DFT results

According to MACE-MPA-0 (machine-learned potential), a neutral Si vacancy (next to 4 Pt, 3 Si and 3 Zr) in ZrPtSi2 (Pmn21) (32-atom cell, from the pure elements) has a ΔE_f of 0.04 eV.

At the DFT (PBE) level, MoRu(112̄0) surface (R3̄m) (t_film = 9.7 Å) shows a DOS within ~0.2 eV of E_F of 1.105 states/eV per atom.